crystal, space group, case, functional, lowest optical phonon at the zone centre (negative if imaginary) [cm⁻¹]
AlB2-type HfB2, P6/mmm, -3% uniaxial strain along [0001], PET-OMat-S (machine-learned potential), 458.1